Computed values

GGA-PBEsol gives Mg3Hf3Cu3ZnIn2 (Imm2) a density of states within about 0.4 eV of the Fermi level of 0.337 states/eV per atom, a shear modulus (Hill average) of 42.28 GPa, a Young's modulus (Hill average) of 110.7 GPa, a highest zone-centre vibration of the computed cell of 268.1 cm⁻¹, an energy of mixing from MgHfCuZn and MgHfCuIn in the F-43m structure of -7.053 meV/atom and a Poisson's ratio (Hill average) of 0.309. GGA-PBEsol gives LuPtP (Amm2) a density of states within about 0.4 eV of the Fermi level of 0.371 states/eV per atom. HISS predicts that tetragonal Ag2Cu2BiSb (P-4m2, no. 115) has a density of states within about 0.4 eV of the Fermi level of 0.312 states/eV per atom and an energy of mixing from AgCuSb and AgCuBi in the F-43m structure of -0.489 meV/atom. AM05 predicts that monoclinic Ni3Cu2Pt (C2/m, no. 12) has a density of states within about 0.4 eV of the Fermi level of 1.306 states/eV per atom, a spin polarisation near the Fermi level of -38.76 % and a largest spin moment on one atom of 0.494 μB.